DFT results

TlAlPAs (space group R3m)
functional: GW (G₀W₀@PBE)
calculated Eg: 0.7 eV

tetragonal ZrOS (space group #129), under biaxial strain of +2% in the (001) plane
functional: GW (G₀W₀@PBE)
calculated Eg: 2.0 eV